Calculated properties

formula & case & functional & remark & ¹⁷O C_Q [MHz] & EFG tensor asymmetry \\
\hline
amorphous InGaZnO4 of low density (4.75 g/cm³) & O atom (bonded to 2 In, 1 Ga and 1 Zn; 3.72 Å from the defect) at interstitial H (charge -1; as H on metal; nearest metals Ga at 1.6 Å, Ga at 2.0 Å, Ga at 2.8 Å, Zn at 3.3 Å and In at 3.4 Å) & r2SCAN & such values missed their lab check; a learned potential made the glass; usually not the lowest form at this charge & -1.24 & 0.82 \\